DFT results

| Formula | System | Method | Remark | Final-state energy, EFS, with the bare neutral site and H2 in the gas phase as the energy zero [eV] |
|---|---|---|---|---|
| unbroken Si–O bond near the interface of HfO2/SiO2 on (110) silicon | 1.0 Å into the amorphous SiO2 from interface 1, the upper (110) face of Si against SiO2, total charge 0, reaction: among the atoms of Si-O + H2, a step that breaks H-H and forms O-H and Si-H | DFT (r2SCAN) | one path at one site in one model; may include a change elsewhere in the stack; not checked against measurements | 1.83 |
| vacant O site near the amorphous HfO2/monolayer WSe2 interface | 6.3 Å into the amorphous HfO2 from interface 1, total charge 0, reaction: among the atoms of the O vacancy + H2, a step that breaks Hf-O, Hf-O, Hf-O and Hf-H and forms Hf-H and Hf-O | RPBE | one path at one site in one model; the H2 is bound to the site; not checked against measurements | -0.77 |
| oxygen vacancy near the a-La2O3/a-HfO2 interface | 0.5 Å into the amorphous HfO2 from interface 1, total charge 0, reaction: the O vacancy + H2 → 2 H on its cations | RPBE | one path at one site in one model; may include a change elsewhere in the stack; not checked against measurements | -1.10 |
| oxygen vacancy (V_O) in the vicinity of the HfO2/Si(001) interface | 2.7 Å into the amorphous HfO2 from interface 1, the upper (001) face of Si against HfO2, total charge 0, reaction: the O vacancy + H2 → 2 H on its cations | r2SCAN+rVV10 | one path at one site in one model; the H2 is bound to the site; not checked against measurements | -1.60 |